Relaxed structures from a DFT study of interstitial H near the interface of amorphous ZrO2 on amorphous Al2O3

They can include metastable forms and reference structures, such as a clean host or a free molecule. Learned potentials proposed many of the starting structures, and made any amorphous part.

A periodic cell (Al52HO158Zr40, net moment 1 μB), relaxed in r2SCAN:
251
Lattice="11 0 0 0 11 0 0 0 23.5601" pbc="T T T"
Al 7.719 5.612 0.017
O 0.7 4.496 0.077
Zr 0.022 6.534 0.178
Zr 4.585 2.213 0.437
Zr 1.083 9.447 0.354
O 2.289 0.129 0.515
O 9.579 3.083 0.453
O 3.814 5.35 0.502
O 7.011 7.147 0.537
Zr 8.088 1.812 0.826
O 9.973 8.227 1.013
Zr 7.97 8.809 1.046
Zr 4.415 9.967 1.03
O 1.434 7.589 1.44
O 4.327 7.716 1.435
O 8.483 10.917 1.393
O 0.813 1.916 1.607
O 7.394 4.865 1.621
O 6.238 9.725 1.746
Zr 5.383 5.715 1.944
O 4.348 1.003 1.997
O 4.928 3.613 2.021
Zr 10.939 3.783 2.108
O 10.242 5.831 2.108
O 0.601 9.889 2.305
O 6.966 1.661 2.65
O 3.191 9.812 2.645
Zr 1.969 0.563 2.729
Zr 10.641 8.017 2.988
O 1.564 4.259 3.066
O 8.478 8.921 3.112
Zr 2.945 7.86 3.232
Zr 7.377 10.758 3.314
O 3.906 6.083 3.396
O 6.631 6.695 3.382
O 9.471 3.432 3.475
Zr 8.291 5.303 3.489
Zr 5.104 2.379 3.631
O 1.248 6.963 3.993
O 3.209 1.557 4.08
O 6.774 3.929 4.207
O 8.92 0.609 4.319
O 0.888 0.735 4.439
O 9.429 6.937 4.407
O 6.122 9.641 4.517
Zr 2.554 4.98 4.592
O 4.274 3.873 4.76
Zr 7.461 7.935 4.89
O 0.018 8.97 4.885
Zr 8.237 2.506 4.983
O 3.454 8.427 5.098
O 6.318 1.542 5.245
H 10.176 4.484 5.267
Zr 10.37 10.794 5.538
O 1.686 3.4 5.653
O 7.514 5.963 5.713
O 8.644 9.394 5.797
Zr 2.272 1.419 5.924
Zr 5.756 4.76 5.979
Zr 10.978 7.206 5.995
O 10.223 4.991 6.093
Zr 4.748 9.478 6.15
O 1.582 5.903 6.249
O 4.072 0.441 6.323
O 9.994 1.957 6.262
O 4.156 5.973 6.494
O 7.657 3.445 6.723
O 6.466 8.328 6.672
O 1.249 10.89 6.769
O 4.799 3.319 7.24
Zr 5.72 1.474 7.407
Zr 0.817 4.105 7.351
O 1.122 8.152 7.42
Zr 8.434 5.209 7.546
O 7.76 0.822 7.607
Zr 7.77 9.733 7.586
O 9.909 10.502 7.637
Zr 2.883 6.93 7.727
O 9.581 7.041 7.655
O 1.643 2.345 7.934
O 5.789 10.406 7.92
O 6.426 5.332 7.977
O 3.752 8.781 7.978
Zr 9.532 1.626 8.211
O 10.019 3.791 8.399
Zr 0.754 9.911 8.471
O 1.566 5.499 8.622
O 4.032 1.059 8.964
Zr 5.097 4.266 9.059
O 6.205 2.475 9.208
O 8.373 9.171 9.428
O 0.038 0.802 9.518
O 4.111 6.104 9.467
Zr 4.333 10.08 9.548
O 8.541 5.558 9.603
Zr 2.268 1.789 9.835
O 3.221 3.676 9.834
O 2.208 10.457 9.834
Zr 9.51 7.393 9.892
O 0.064 8.727 10.037
O 8.937 2.196 10.107
O 5.793 8.518 10.168
O 2.3 7.433 10.343
O 0.821 3.7 10.642
Zr 9.586 4.054 10.636
Zr 2.125 5.348 10.569
O 5.888 10.967 10.682
Zr 5.618 1.905 11.073
O 5.597 4.063 11.092
O 10.675 6.059 11.093
Zr 4.492 7.311 11.12
Zr 7.322 9.598 11.175
Zr 10.205 0.858 11.451
O 3.707 1.602 11.488
O 3.697 9.167 11.475
O 8.505 7.843 11.595
Zr 1.58 8.974 11.588
O 1.293 1.436 11.791
O 8.255 0.324 11.913
O 8.254 4.469 12.17
O 3.28 5.923 12.233
O 6.198 6.58 12.214
O 10.174 2.731 12.282
Al 6.529 4.845 12.295
O 10.95 10.112 12.295
Al 0.883 3.173 12.377
Al 2.742 1.224 12.946
O 6.481 2.092 12.911
Al 10.785 6.295 12.876
O 1.145 7.467 13.032
Al 7.589 7.355 13.115
O 0.711 4.8 13.191
O 6.991 9.104 13.151
O 2.115 10.461 13.41
Al 8.119 1.333 13.502
O 2.229 2.912 13.551
O 9.126 6.324 13.695
O 4.244 0.644 13.848
Al 2.758 6.592 13.824
O 9.816 0.738 13.864
O 6.619 4.622 14.053
Al 8.408 4.552 14.147
O 3.571 8.186 14.131
Al 0.319 10.673 14.06
Al 5.634 1.533 14.39
Al 3.588 10.009 14.433
O 8.639 2.817 14.46
O 7.035 0.461 14.706
O 4.385 5.864 14.674
Al 1.534 4.079 14.844
Al 6.863 9.69 14.828
O 6.786 7.327 14.895
O 0.862 1.197 15.062
Al 10.22 2.119 15.084
Al 4.923 7.534 15.182
Al 5.399 4.609 15.309
O 1.945 5.824 15.258
O 5.193 9.491 15.431
O 10.819 9.639 15.401
O 10.828 3.836 15.47
O 5.224 2.81 15.557
O 8.232 9.176 15.821
O 8.42 5.206 15.959
O 3.047 10.765 15.959
Al 8.204 7.307 16.075
Al 2.18 1.315 16.224
O 2.382 3.177 16.172
O 9.976 7.075 16.38
O 9.651 1.223 16.505
Al 9.32 10.421 16.538
Al 10.229 5.179 16.605
Al 0.047 8.451 16.69
O 4.314 7.366 16.843
Al 2.24 6.239 16.998
O 5.84 4.883 17.058
Al 4.336 10.284 17.176
Al 5.489 2.396 17.328
O 1.616 7.909 17.343
O 5.274 0.723 17.447
O 7.233 2.841 17.54
Al 7.628 4.652 17.499
O 0.691 5.501 17.549
Al 8.512 1.661 17.745
O 7.352 7.147 17.659
O 10.329 9.685 17.819
O 8.01 10.984 17.785
O 2.442 1.523 17.933
Al 2.503 3.367 17.965
Al 5.609 7.611 17.99
O 9.545 4.349 18.088
O 3.163 5.166 18.076
O 5.535 9.335 18.194
O 2.969 10.052 18.398
O 4.371 3.145 18.568
Al 4.873 4.962 18.624
Al 2.118 8.644 18.88
Al 6.885 10.236 18.872
O 1.117 3.536 19.126
Al 0.107 5.051 19.227
O 7.59 5.111 19.245
O 9.126 2.036 19.325
O 5.292 6.566 19.341
Al 2.648 0.489 19.441
Al 8.017 6.952 19.428
Al 10.654 10.354 19.433
O 9.75 6.823 19.63
O 0.822 0.606 19.733
O 7.685 8.849 19.657
Al 8.771 3.817 19.763
O 0.66 8.966 19.841
O 1.102 6.208 20.216
O 3.024 7.899 20.173
O 6.67 0.411 20.254
Al 0.943 2.284 20.363
O 5.303 4.409 20.429
O 2.7 1.992 20.457
Al 3.932 3.199 20.578
Al 10.993 7.535 20.613
O 9.415 10.765 20.594
Al 8.233 1.258 20.713
O 10.202 4.243 20.722
O 3.703 10.63 20.76
O 7.786 3.009 21.026
Al 2.676 6.295 21.019
Al 5.751 6.046 21.131
O 7.264 6.965 21.127
O 2.947 4.518 21.349
Al 5.244 0.277 21.432
Al 7.226 8.695 21.355
Al 3.941 8.886 21.358
O 5.022 2.198 21.581
O 5.639 9.356 21.645
Al 6.337 3.427 21.833
O 4.364 6.926 21.898
O 0.389 2.386 22.061
O 0.065 8.054 22.312
Al 9.448 10.612 22.353
O 8.393 1.001 22.495
Al 10.31 3.851 22.515
O 6.414 5.039 22.536
O 8.332 9.262 22.599
O 2.002 6.383 22.728
O 9.38 5.493 22.957
O 3.126 8.873 23.043
Al 2.481 4.53 23.122
O 0 10.935 23.068
O 5.066 0.321 23.213
Al 1.222 1.51 23.446
O 2.718 2.751 23.421
O 6.521 2.684 23.507
Al 3.49 7.069 23.532

A periodic cell (Al52HO158Zr40, charge +1), relaxed in r2SCAN:
251
Lattice="11 0 0 0 11 0 0 0 23.5601" pbc="T T T"
Al 3.292 7.103 0.047
O 0.695 4.499 0.116
Zr 0.024 6.55 0.141
Zr 4.607 2.269 0.421
Zr 1.111 9.445 0.359
O 2.315 0.144 0.542
O 9.598 3.085 0.494
O 3.722 5.373 0.525
O 7.111 7.228 0.531
Zr 8.103 1.796 0.806
Zr 4.491 9.938 0.968
O 10.126 8.295 1.061
Zr 8.06 8.883 1.063
O 1.669 7.539 1.254
O 4.389 7.727 1.378
O 8.565 10.941 1.438
O 7.444 4.947 1.598
O 0.851 1.92 1.656
O 6.303 9.77 1.728
Zr 5.349 5.753 1.863
O 4.267 1.089 1.997
O 4.983 3.657 2.016
Zr 10.975 3.814 2.114
O 10.226 5.852 2.107
O 0.816 9.817 2.402
O 6.908 1.615 2.577
O 3.372 9.838 2.64
Zr 2.132 0.558 2.677
O 1.588 4.268 3.072
Zr 10.67 8.015 3.066
O 8.499 8.931 3.127
Zr 2.993 7.899 3.202
Zr 8.272 5.311 3.415
O 3.94 6.108 3.363
O 6.652 6.678 3.368
Zr 7.377 10.775 3.368
Zr 5.123 2.364 3.611
O 9.487 3.534 3.562
O 1.289 7.004 3.877
O 3.234 1.502 4.155
O 6.924 3.919 4.234
O 8.977 0.655 4.292
H 0.345 1.808 4.303
O 0.787 0.954 4.411
O 9.403 6.938 4.396
O 6.1 9.594 4.485
Zr 2.607 5.009 4.595
O 4.346 3.885 4.71
Zr 7.453 7.931 4.877
O 10.966 8.958 4.936
Zr 8.298 2.478 5.054
O 3.453 8.426 5.09
O 6.411 1.48 5.166
O 1.761 3.39 5.634
Zr 10.319 10.744 5.596
O 7.507 5.968 5.713
O 8.568 9.493 5.758
Zr 5.775 4.769 5.991
Zr 2.38 1.434 6.087
Zr 10.85 7.146 6.106
O 1.557 5.928 6.18
Zr 4.763 9.443 6.157
O 4.155 0.424 6.325
O 10.031 1.952 6.28
O 10.16 5.162 6.299
O 4.124 5.934 6.441
O 7.693 3.431 6.745
O 6.468 8.3 6.666
O 1.28 10.859 6.672
O 4.831 3.263 7.201
Zr 0.716 4.132 7.223
Zr 5.768 1.433 7.44
O 1.085 8.112 7.454
O 7.796 0.781 7.592
Zr 8.465 5.234 7.561
Zr 7.787 9.662 7.629
O 9.94 10.459 7.636
Zr 2.85 6.909 7.711
O 9.379 7.293 7.684
O 1.612 2.334 7.917
O 5.821 10.367 7.944
O 6.398 5.304 7.968
O 3.732 8.767 7.961
Zr 9.543 1.622 8.264
O 10.002 3.734 8.44
Zr 0.785 9.889 8.473
O 1.521 5.455 8.561
O 3.992 1.03 8.894
Zr 5.083 4.223 9.048
O 6.194 2.432 9.225
O 4.092 6.076 9.424
O 0.037 0.783 9.52
O 8.4 9.28 9.516
O 8.584 5.586 9.591
Zr 4.326 10.068 9.551
Zr 2.258 1.802 9.825
O 3.208 3.671 9.801
O 2.211 10.454 9.833
Zr 9.485 7.443 9.934
O 0.069 8.751 10.032
O 8.922 2.167 10.133
O 5.801 8.514 10.153
O 2.285 7.429 10.274
Zr 2.103 5.359 10.52
O 0.821 3.708 10.649
Zr 9.601 4.051 10.638
O 5.848 10.97 10.694
Zr 5.646 1.908 11.128
O 5.601 4.065 11.08
O 10.678 6.078 11.095
Zr 4.503 7.282 11.082
Zr 7.293 9.624 11.218
Zr 10.199 0.849 11.474
O 3.721 1.616 11.466
O 3.693 9.129 11.458
O 8.482 7.859 11.621
Zr 1.578 8.96 11.591
O 1.301 1.44 11.779
O 8.229 0.344 11.949
O 8.256 4.467 12.153
O 3.265 5.935 12.2
O 6.193 6.58 12.21
O 10.181 2.73 12.276
Al 6.535 4.846 12.293
O 10.959 10.108 12.303
Al 0.891 3.177 12.382
Al 2.756 1.229 12.932
Al 10.79 6.291 12.881
O 6.488 2.122 12.953
O 1.153 7.469 13.022
Al 7.573 7.355 13.141
O 0.707 4.796 13.201
O 6.974 9.107 13.183
O 2.127 10.471 13.406
Al 8.127 1.349 13.533
O 2.236 2.908 13.552
O 9.128 6.319 13.694
O 4.265 0.644 13.829
Al 2.778 6.594 13.814
O 9.833 0.75 13.861
O 6.634 4.636 14.053
O 3.575 8.195 14.139
Al 0.333 10.68 14.071
Al 8.42 4.563 14.156
Al 5.635 1.539 14.421
Al 3.596 10.017 14.436
O 8.658 2.83 14.47
O 7.042 0.474 14.732
O 4.399 5.874 14.661
Al 1.543 4.087 14.848
O 6.791 7.32 14.914
Al 6.865 9.705 14.855
O 0.867 1.2 15.083
Al 10.234 2.126 15.101
O 1.966 5.83 15.249
Al 4.926 7.542 15.191
Al 5.413 4.625 15.312
O 10.822 9.64 15.399
O 10.841 3.839 15.482
O 5.195 9.496 15.45
O 5.225 2.829 15.568
O 8.234 9.181 15.838
O 8.433 5.212 15.972
O 3.065 10.79 15.955
Al 8.207 7.315 16.099
Al 2.195 1.33 16.233
O 2.398 3.188 16.174
O 9.983 7.08 16.389
O 9.644 1.222 16.509
Al 9.328 10.421 16.549
Al 10.247 5.191 16.608
Al 0.06 8.453 16.685
O 4.316 7.359 16.853
Al 2.273 6.251 16.992
O 5.852 4.894 17.066
Al 4.348 10.306 17.178
Al 5.501 2.416 17.337
O 1.629 7.917 17.335
O 5.292 0.742 17.444
O 7.245 2.852 17.537
Al 7.642 4.66 17.506
O 0.724 5.495 17.533
O 7.351 7.165 17.68
Al 8.508 1.659 17.752
O 10.348 9.689 17.819
O 8.024 10.978 17.817
O 2.477 1.541 17.941
Al 2.523 3.385 17.965
Al 5.607 7.628 18.004
O 9.576 4.374 18.109
O 3.189 5.175 18.084
O 5.537 9.351 18.204
O 2.977 10.068 18.393
O 4.398 3.16 18.599
Al 4.901 4.98 18.639
Al 2.131 8.654 18.869
Al 6.889 10.235 18.899
O 1.148 3.535 19.134
Al 0.138 5.039 19.206
O 7.598 5.114 19.25
O 9.111 2.062 19.331
Al 2.671 0.497 19.446
O 5.307 6.586 19.367
Al 10.68 10.37 19.421
Al 7.992 6.957 19.459
O 0.842 0.623 19.737
O 9.72 6.863 19.658
O 7.641 8.842 19.714
Al 8.795 3.841 19.775
O 0.682 8.985 19.844
O 3.048 7.909 20.15
O 1.111 6.236 20.153
O 6.679 0.42 20.281
Al 0.974 2.294 20.379
O 2.727 1.985 20.481
O 5.335 4.43 20.459
Al 3.958 3.202 20.564
Al -0.001 7.549 20.59
O 9.433 10.787 20.573
Al 8.24 1.28 20.719
O 10.237 4.251 20.73
O 3.744 10.623 20.76
Al 2.681 6.299 20.978
O 7.827 3.049 21.076
Al 5.703 6.078 21.18
O 7.254 6.947 21.19
O 2.961 4.516 21.321
Al 7.227 8.686 21.42
Al 3.953 8.869 21.368
Al 5.258 0.293 21.451
O 5.043 2.222 21.596
Al 6.351 3.469 21.84
O 5.643 9.358 21.756
O 4.304 6.944 21.933
O 0.401 2.396 22.08
O 0.054 8.067 22.301
Al 9.501 10.622 22.319
O 8.422 0.995 22.497
Al 10.308 3.846 22.523
O 6.344 5.072 22.616
O 1.931 6.338 22.639
O 8.394 9.277 22.606
O 9.391 5.497 22.941
O 3.088 8.91 23.025
Al 2.459 4.531 23.084
O 0.033 10.949 23.085
O 5.104 0.376 23.238
O 2.723 2.761 23.417
Al 1.232 1.524 23.467
O 6.553 2.716 23.507
Al 7.729 5.684 23.524

A periodic cell (Al52HO158Zr40, charge +1), relaxed in r2SCAN:
251
Lattice="11 0 0 0 11 0 0 0 23.5601" pbc="T T T"
O 0.68 4.493 0.104
Zr 0.008 6.531 0.164
Zr 4.574 2.225 0.429
Zr 1.083 9.446 0.354
O 2.284 0.134 0.527
O 9.566 3.083 0.487
O 3.799 5.351 0.509
O 6.989 7.177 0.524
Zr 8.072 1.804 0.811
O 9.947 8.184 1.028
Zr 7.968 8.826 1.037
Zr 4.41 9.972 1.028
O 1.401 7.579 1.446
O 4.316 7.713 1.435
O 8.48 10.919 1.4
O 0.778 1.898 1.621
O 7.422 4.928 1.601
O 6.229 9.732 1.755
Zr 5.362 5.733 1.919
O 4.343 1.024 2.001
O 4.952 3.634 2.028
Zr 10.922 3.757 2.126
O 10.181 5.777 2.117
O 0.596 9.886 2.309
O 3.187 9.812 2.643
Zr 1.966 0.557 2.738
O 6.988 1.67 2.682
O 1.592 4.245 2.978
Zr 10.672 7.995 2.986
O 8.483 8.929 3.107
Zr 2.962 7.86 3.254
Zr 7.388 10.745 3.313
Zr 8.292 5.328 3.413
O 3.928 6.079 3.4
O 6.661 6.689 3.371
Zr 5.082 2.378 3.624
O 9.432 3.521 3.571
O 1.273 6.919 3.978
O 3.213 1.552 4.096
O 6.859 3.957 4.219
O 8.909 0.606 4.384
O 0.877 0.76 4.443
O 9.429 6.931 4.366
Zr 2.539 4.943 4.538
O 6.15 9.645 4.528
O 4.29 3.886 4.761
Zr 7.498 7.938 4.896
O 0.048 8.925 4.855
Zr 8.156 2.467 4.978
O 3.488 8.44 5.093
O 6.287 1.569 5.242
Zr 10.42 10.687 5.514
H 10.799 2.465 5.599
O 1.61 3.366 5.593
O 7.553 5.97 5.698
O 8.687 9.377 5.781
Zr 2.311 1.393 5.966
Zr 5.769 4.822 5.998
Zr 10.976 7.12 6.034
O 10.141 2.024 6.168
O 1.688 5.895 6.229
Zr 4.788 9.466 6.171
O 4.109 0.426 6.334
O 10.276 5.161 6.294
O 4.246 6.038 6.521
O 7.832 3.443 6.696
O 6.509 8.332 6.679
O 1.293 10.834 6.73
O 4.866 3.326 7.221
Zr 0.818 4.178 7.312
Zr 5.737 1.462 7.435
O 1.124 8.123 7.429
O 7.829 0.853 7.492
Zr 8.542 5.262 7.522
Zr 7.836 9.72 7.591
O 9.951 10.547 7.595
Zr 2.911 6.947 7.746
O 9.462 7.25 7.693
O 1.648 2.334 7.896
O 5.858 10.409 7.941
O 6.482 5.301 7.956
O 3.773 8.799 7.977
Zr 9.545 1.673 8.272
O 10.073 3.742 8.438
Zr 0.771 9.9 8.475
O 1.557 5.538 8.62
O 4.051 1.064 8.94
Zr 5.152 4.274 9.054
O 6.237 2.462 9.213
O 0.032 0.799 9.513
O 4.145 6.105 9.466
O 8.422 9.289 9.476
O 8.607 5.569 9.577
Zr 4.348 10.092 9.56
Zr 2.279 1.814 9.814
O 3.25 3.685 9.772
O 2.22 10.477 9.811
Zr 9.51 7.436 9.9
O 0.094 8.732 10.044
O 8.929 2.173 10.093
O 5.81 8.529 10.168
O 2.339 7.444 10.331
O 0.869 3.709 10.647
Zr 9.621 4.08 10.642
Zr 2.171 5.347 10.55
O 5.879 10.981 10.701
Zr 5.634 1.92 11.094
O 5.615 4.072 11.088
O 10.672 6.063 11.099
Zr 4.511 7.326 11.125
Zr 7.324 9.626 11.196
Zr 10.216 0.843 11.466
O 3.715 1.635 11.472
O 3.709 9.187 11.472
O 8.488 7.856 11.59
Zr 1.596 8.971 11.604
O 1.306 1.434 11.777
O 8.255 0.349 11.93
O 8.267 4.475 12.151
O 3.289 5.925 12.225
O 6.205 6.585 12.219
O 10.188 2.733 12.251
Al 6.543 4.851 12.299
O 10.961 10.108 12.304
Al 0.899 3.173 12.379
Al 2.756 1.227 12.934
O 6.49 2.112 12.925
Al 10.796 6.292 12.88
O 1.16 7.466 13.025
Al 7.592 7.365 13.124
O 0.709 4.793 13.203
O 7.001 9.115 13.167
O 2.125 10.468 13.414
Al 8.131 1.349 13.515
O 2.236 2.906 13.556
O 9.132 6.327 13.692
O 4.264 0.642 13.826
Al 2.779 6.589 13.826
O 9.837 0.755 13.855
O 6.632 4.625 14.054
O 3.587 8.19 14.12
Al 0.331 10.681 14.074
Al 8.42 4.566 14.158
Al 5.64 1.538 14.396
Al 3.604 10.016 14.434
O 8.662 2.832 14.455
O 7.046 0.474 14.716
O 4.396 5.866 14.667
Al 6.869 9.704 14.841
Al 1.538 4.084 14.85
O 6.793 7.325 14.9
O 0.866 1.2 15.081
Al 10.232 2.127 15.098
Al 4.932 7.537 15.182
Al 5.407 4.61 15.311
O 1.956 5.83 15.258
O 5.199 9.495 15.437
O 10.819 9.643 15.403
O 10.837 3.84 15.487
O 5.227 2.81 15.566
O 8.232 9.181 15.835
O 8.426 5.21 15.967
O 3.069 10.789 15.957
Al 8.205 7.314 16.085
Al 2.19 1.328 16.231
O 2.393 3.186 16.176
O 9.978 7.08 16.385
O 9.643 1.225 16.505
Al 9.32 10.424 16.548
Al 10.236 5.189 16.613
Al 0.05 8.454 16.69
O 4.31 7.359 16.84
Al 2.253 6.249 17
O 5.839 4.888 17.062
Al 4.335 10.298 17.187
Al 5.492 2.4 17.339
O 1.619 7.918 17.345
O 5.292 0.724 17.482
O 7.235 2.851 17.544
Al 7.628 4.665 17.506
O 0.701 5.509 17.554
Al 8.508 1.665 17.748
O 7.348 7.146 17.665
O 10.333 9.686 17.822
O 8.014 10.986 17.801
O 2.446 1.534 17.941
Al 2.503 3.379 17.969
Al 5.603 7.612 17.989
O 9.551 4.369 18.105
O 3.165 5.174 18.09
O 5.522 9.333 18.198
O 2.961 10.064 18.402
O 4.371 3.15 18.579
Al 4.875 4.966 18.627
Al 2.113 8.653 18.883
Al 6.865 10.248 18.871
O 1.121 3.542 19.134
Al 0.108 5.051 19.226
O 9.115 2.048 19.33
O 7.583 5.115 19.256
O 5.293 6.572 19.348
Al 2.638 0.499 19.447
Al 8.003 6.959 19.438
Al 10.652 10.362 19.43
O 9.732 6.841 19.645
O 0.812 0.619 19.737
O 7.653 8.851 19.666
Al 8.77 3.826 19.771
O 0.659 8.977 19.852
O 1.087 6.213 20.224
O 3.016 7.901 20.175
O 6.659 0.416 20.268
Al 0.933 2.294 20.373
O 5.296 4.413 20.438
O 2.69 1.994 20.476
Al 3.921 3.204 20.579
Al 10.984 7.545 20.612
O 9.406 10.771 20.586
Al 8.224 1.265 20.711
O 10.206 4.237 20.732
O 3.695 10.633 20.769
O 7.787 3.02 21.047
Al 2.664 6.294 21.018
Al 5.734 6.055 21.13
O 7.257 6.965 21.153
Al 5.234 0.282 21.439
O 2.937 4.519 21.362
Al 7.21 8.701 21.364
Al 3.93 8.89 21.36
O 5.009 2.209 21.598
O 5.625 9.361 21.676
Al 6.325 3.44 21.831
O 4.347 6.93 21.904
O 0.375 2.385 22.078
O 0.057 8.057 22.321
Al 9.452 10.613 22.337
O 8.393 1 22.496
Al 10.295 3.845 22.523
O 6.379 5.048 22.551
O 8.333 9.269 22.598
O 1.985 6.378 22.734
O 9.369 5.492 22.945
Al 2.461 4.53 23.131
O 3.109 8.875 23.052
O 10.997 10.928 23.072
O 5.063 0.336 23.225
O 2.699 2.754 23.444
Al 1.21 1.506 23.454
O 6.515 2.701 23.517
Al 7.705 5.66 23.528
Al 3.474 7.071 23.529
